First-principles data

hybrid DFT (HSE06) gives a neutral Zn vacancy (4-fold site) in Zn2HfO4 (Imma) (28-atom cell) (remark: doubtful: the moment doesn't fit the electron count, so bands are partly filled on this k-mesh) a calculated widest DOS gap near the Fermi level E_F of 2.659 eV, a calculated HOMO-LUMO gap of 0.000 eV, a total magnetization of the cell of 1.333 μB and a maximum local spin moment of 0.537 μB.
DFT (PBEsol) gives ZnRhF6 (R-3) a calculated widest DOS gap near the Fermi level E_F of 1.663 eV and a calculated HOMO-LUMO gap of 0.000 eV.